1. adsorbate-free Al(111), N atom (bonded to 2 C and Sn; one of 2 alike) of intact adsorbed Sn(NMe2)4, adsorbate coverage of 0.91 per nm²: RPBE ΔSCF on r²SCAN+rVV10 geometries (remark: not checked against measurements; partly dissociated, with a bond stretched by over 18%; at best metastable, as a reacted form is lower; a charge-transfer final state, so the main line may lie higher) work-function-corrected N 1s binding energy shift (adsorbate-free surface Φ added) from N bonded to 2 C and Sn in tetrakis(dimethylamido)tin(IV) vapour -1.71 eV
2. Ru(0001)-(1×1)-H with H in all fcc hollows, N atom (in a molecule with no bond to the surface; bonded to 2 H and C) of intact adsorbed aniline, adsorbate coverage of 0.99 per nm²: RPBE ΔSCF on r²SCAN+rVV10 geometries (remark: not checked against measurements) core-level N 1s binding-energy shift (relative to N bonded to 2 H and C in gaseous aniline, after adding the adsorbate-free surface's work function) -1.34 eV
3. Al2O3/Al0.25Ga0.75N(0001), N atom (bonded to 2 Al at 1.87 to 1.89 Å and 2 Ga at 1.95 to 1.99 Å; 3.3 Å from the defect's centre; 4.1 Å into the Al0.25Ga0.75N from the interface at the Ga face (0001) of Al0.25Ga0.75N) at an N vacancy (charge -1; 4.0 Å into the Al0.25Ga0.75N from the interface at the Ga face (0001) of Al0.25Ga0.75N) in a stack: PBEsol ΔSCF on HSE06 geometries (remark: atoms' shifts narrowly missed their lab check; one small model of the interface; the glass has partly ordered) ΔEB(N 1s) relative to the same atom in the defect-free system -0.73 eV, contribution of initial-state effects to the nitrogen 1s XPS shift compared with the same atom without the defect -0.53 eV, final-state (screening) contribution to the N 1s binding energy shift relative to the same atom in the defect-free structure -0.20 eV
4. amorphous SiO2 surface at a coverage of 4.1 F atoms per nm², N atom (bonded to 2 C and Hf; N-C 1.44 to 1.46 Å, N-Hf 2.03 Å) of intact adsorbed HfCp(NMe2)3, adsorbate coverage of 0.69 per nm²: HSE06 ΔSCF on r²SCAN+rVV10 geometries (remark: not checked against measurements; one small patch, and a learned potential made the glass; the surface is metastable, as it has a lower form) nitrogen 1s core-electron binding-energy shift relative to N bonded to 2 C and Hf in gaseous HfCp(NMe2)3, averaged over 3 such atoms 0.69 eV
5. bare Ge(100) slab with p(2×2) dimer buckling, N atom (bonded to 2 C and Hf, and to Ge of the surface; one of 2 alike) of intact adsorbed HfCp(NMe2)3, adsorbate coverage of 0.78 per nm²: PBEsol ΔSCF on r²SCAN+rVV10 geometries (remark: not checked against measurements; partly dissociated, with a bond stretched by over 18%) nitrogen 1s core-electron binding-energy shift relative to N bonded to 2 C and Hf in gaseous HfCp(NMe2)3, averaged over 3 such atoms 0.80 eV
6. wurtzite GaN (P63mc), As on N's site next to B on Ga's site, charge +2, atom: N with 1 B at 1.55 Å, 1 As at 2.10 Å and 2 Ga at 2.11 to 2.12 Å, 1.6 Å from the defect: PBEsol ΔSCF on r²SCAN geometries (remark: such values missed their lab check) change in nitrogen 1s binding energy from its perfect-crystal value 1.60 eV
7. Si3N4/Si(001), N atom (bonded to 3 Si at 1.76 to 1.82 Å; 3.6 Å from the defect's centre; 0.3 Å into the amorphous Si3N4 from the interface) at an N vacancy with added H (charge 0; 0.3 Å into the amorphous Si3N4 from the interface) in a stack: r²SCAN ΔSCF on HSE06 geometries (remark: atoms' shifts narrowly missed their lab check; one small model of the interface; atoms move off their sites) ΔEB(N 1s) relative to the same atom in the defect-free system 0.01 eV
8. metal-insulator-metal stack (amorphous SiO2, TiN(001) electrodes, O excess of 1.7 atoms/nm²), N atom (bonded to 6 Ti at 2.02 to 2.15 Å; 3.0 Å from the defect's centre; 4.2 Å into the electrode from the electrode's other outer plane) at O on N's site (4.2 Å into the electrode from the electrode's outer plane) in a stack: PBEsol ΔSCF on r²SCAN geometries (remark: atoms' shifts narrowly missed their lab check; one small model of the interface) ΔEB(N 1s) relative to the same atom in the defect-free system 0.09 eV, contribution of initial-state effects to the nitrogen 1s XPS shift compared with the same atom without the defect 0.07 eV, final-state (screening) contribution to the N 1s binding energy shift relative to the same atom in the defect-free structure 0.02 eV
9. bare InAs(110), N atom (in C6H14N; bonded to 2 C, and to In of the surface) of the adsorbed product of the step SiH3(NiPr2) → SiH3* + NiPr2*, coverage 0.64 per nm²: r²SCAN ΔSCF on r²SCAN+rVV10 geometries (remark: not checked against measurements; the product may have lower forms) N 1s core-electron binding energy shift (ΔCEBE) relative to N attached to 2 C and Si in an isolated SiH3(NiPr2) molecule -2.38 eV, initial-state N 1s CLS vs. N bonded to 2 C and Si in gas-phase SiH3(NiPr2) -0.14 eV, screening contribution to the N 1s CLS relative to gas-phase SiH3(NiPr2) (N bonded to 2 C and Si) -2.24 eV
10. Si3N4 on the polar faces of Al0.25Ga0.75N, N atom (bonded to 1 H at 1.02 Å and 2 Si at 1.75 to 1.81 Å; 2.7 Å from the defect's centre; 2.2 Å into the amorphous Si3N4 from the interface at the N face (000-1) of Al0.25Ga0.75N) at an N vacancy (charge -1; 3.7 Å into the amorphous Si3N4 from the interface at the N face (000-1) of Al0.25Ga0.75N) in a stack: PBEsol ΔSCF on HSE06 geometries (remark: atoms' shifts narrowly missed their lab check; one small model of the interface; includes this model's interface dipole) N 1s XPS chemical shift relative to the average binding energy inside defect-free Al0.25Ga0.75N 0.28 eV, nitrogen 1s chemical shift excluding final-state screening, referred to the average photoemission line inside the Al0.25Ga0.75N without the defect -0.29 eV, total N 1s BE shift minus its initial-state part (ref. mean line inside defect-free Al0.25Ga0.75N) 0.57 eV
11. AlN(10-10), with one NH2 on each top Al and one H on each top N, N atom (in C6H18N3Sn; bonded to 2 C and Sn; accepting an H bond from N) of the adsorbed product of the step N-H* + Sn(NMe2)4 → N-Sn(NMe2)3* + HNMe2, coverage 1.08 per nm²: HSE06 ΔSCF on r²SCAN+rVV10 geometries (remark: not checked against measurements; the product may have lower forms) N 1s XPS peak shift in binding energy, referenced to the N site bonded to 2 C and Sn in the gas-phase TDMASn precursor -1.54 eV
12. fluorinated monoclinic HfO2(-111), with 18.3 F per nm², N atom (bonded to 2 C and Zr, and to Hf of the surface; one of 2 alike) of intact adsorbed Zr(NMe2)4, coverage 0.76 per nm²: HSE06 ΔSCF on r²SCAN+rVV10 geometries (remark: not checked against measurements; the surface is metastable, as it has a lower form; a bond of the surface opens) N 1s core-electron binding energy shift (ΔCEBE) from N attached to 2 C and one Zr in gaseous Zr(N(CH3)2)4 2.17 eV
13. bare Ta(110), N atom (in NH2; bonded to 2 H, and to 3 Ta of the surface) of the adsorbed product of the step NH3 → NH2* + H* (NH3 dissociates at a bond to H), coverage 0.81 per nm²: RPBE ΔSCF on r²SCAN+rVV10 geometries (remark: not checked against measurements; the product may have lower forms) N 1s BE shift from N with 3 bonded H neighbors in NH3 vapor (WF of the adsorbate-free surface added) -2.29 eV